Calculated properties

1. Rb2TeO2F4 (space group C2/m), (110) surface, 5.2 Å film: DFT-HSE06 surface energy σ 0.17 J/m2
2. hexagonal Be3N2, (10-10) surface, 9.8 Å thick film: SCAN+rVV10 (remark: doubtful: it includes the strain energy of another functional's geometry) surface energy σ 2.03 J/m2
3. sodium zirconium sulfide (NaZrS2) (space group #166), (11-20) surface, 5.4 Å thick film: DFT-HSE06 (remark: doubtful: it includes the strain energy of another functional's geometry) surface energy σ 0.69 J/m2
4. Sr2Cu (space group I4/mcm), (101) surface, 10.3 Å film: PET-MAD-S 1.6 (machine-learned potential) surface energy σ 0.40 J/m2
5. TaRhP (space group Pnma), (001) surface, 10.7 Å film: DFT-r2SCAN surface energy σ 2.22 J/m2
6. Ta4VMn5 intermetallic (space group #123), (101) surface, 11.7 Å thick film: DFT-r2SCAN surface energy σ 3.74 J/m2
7. NaAuSe2 (space group P21/c), (100) surface, 13.6 Å film: HSE12s+SOC (remark: doubtful: it includes the strain energy of another functional's geometry) surface energy σ 0.26 J/m2
8. thallium lead selenide (Tl2Pb2Se3) (space group #12), (110) surface, 8.2 Å thick film: DFT-r2SCAN surface energy σ 0.26 J/m2
9. Ru5Rh (space group P-6m2), (11-20) surface, 4.0 Å film: DFT-PBEsol surface energy σ 3.51 J/m2
10. Pd2Au2Ag3 intermetallic (space group #12), (110) surface, 3.7 Å thick film: EAM (force field) surface energy σ 1.53 J/m2
11. rubidium osmium fluoride (Rb2OsF6) (space group #225), (111) surface, 14.9 Å thick film: SevenNet-l3i5 (machine-learned potential) surface energy σ 0.13 J/m2
12. BaNi2Si (space group Pmmn), (100) surface, 4.0 Å film: DFT (LDA) (remark: doubtful: it includes the strain energy of another functional's geometry) surface energy σ 1.30 J/m2
13. SrNi2In2 intermetallic (space group #12), (001) surface, 9.6 Å thick film: r2SCAN+rVV10 surface energy σ 1.26 J/m2
14. calcium manganese iron germanide (CaMnFeGe2) (space group #119), (100) surface, 7.7 Å thick film: DFT-HSE06 (remark: doubtful: it includes the strain energy of another functional's geometry) surface energy σ 1.25 J/m2
15. Sc2PtSn intermetallic (space group #123), (110) surface, 9.3 Å thick film: DFT-r2SCAN surface energy σ 0.90 J/m2
16. Ti2Ga intermetallic (space group #63), (001) surface, 4.5 Å thick film: DFT-HSE06 (remark: doubtful: it includes the strain energy of another functional's geometry) surface energy σ 2.05 J/m2
17. Ru4FeGa5 (space group P4/mmm), (110) surface, 8.4 Å film: MACE-MPA-0 (machine-learned potential) surface energy σ 1.41 J/m2
18. magnesium scandium iridium boride (Mg2Sc2Ir4B) (space group #139), (101) surface, 18.7 Å thick film: HSE12s (remark: doubtful: it includes the strain energy of another functional's geometry) surface energy σ 1.71 J/m2
19. Fe2PdNi6 intermetallic (space group #12), (001) surface, 7.1 Å thick film: DFT (LDA) (remark: doubtful: it includes the strain energy of another functional's geometry) surface energy σ 3.44 J/m2
20. Heusler ScPd2Sn (space group Fm-3m), (110) surface, 4.6 Å film: DFT-HSE06 (remark: doubtful: it includes the strain energy of another functional's geometry) surface energy σ 1.17 J/m2
21. Pt7Ag5 intermetallic (space group #10), (100) surface, 11.9 Å thick film: DFT-r2SCAN surface energy σ 1.68 J/m2
22. Zr2RuZn intermetallic (space group #123), (110) surface, 4.6 Å thick film: r2SCAN+D3(BJ)-ATM surface energy σ 1.96 J/m2
23. ZrTi2Fe3 intermetallic (space group #123), (110) surface, 8.4 Å thick film: DFT-PBEsol surface energy σ 2.46 J/m2
24. TiAl2 intermetallic (space group #59), (100) surface, 4.6 Å thick film: DFT (LDA) (remark: doubtful: it includes the strain energy of another functional's geometry) surface energy σ 1.62 J/m2
25. platinum palladium germanide (PtPd2Ge4) (space group #166), (11-20) surface, 3.9 Å thick film: DFT-r2SCAN surface energy σ 0.88 J/m2
26. Hf2TiAl3 intermetallic (space group #194), (10-10) surface, 9.2 Å thick film: r2SCAN+SOC (remark: doubtful: it includes the strain energy of another functional's geometry) surface energy σ 1.81 J/m2
27. yttrium nickel silicide (Y3Ni2Si2) (space group #71), (010) surface, 4.1 Å thick film: optPBE-vdW (remark: doubtful: it includes the strain energy of another functional's geometry) surface energy σ 1.50 J/m2
28. YNi4ZnSn2 intermetallic (space group #166), (11-20) surface, 4.2 Å thick film: r2SCAN+rVV10 surface energy σ 1.56 J/m2
29. Sc2Pd3Al intermetallic (space group #164), (10-10) surface, 7.8 Å thick film: r2SCAN+D3(BJ) surface energy σ 1.87 J/m2
30. Co4PtNi4 (space group I4/mmm), (110) surface, 5.3 Å film: DFT-PBEsol surface energy σ 3.05 J/m2
31. barium niobium oxide (BaNb2O6) (space group #12), (110) surface, 10.8 Å thick film: HISS (remark: doubtful: it includes the strain energy of another functional's geometry) surface energy σ 0.62 J/m2
32. Ir4Rh intermetallic (space group #87), (110) surface, 8.5 Å thick film: r2SCAN+SOC (remark: doubtful: it includes the strain energy of another functional's geometry) surface energy σ 3.31 J/m2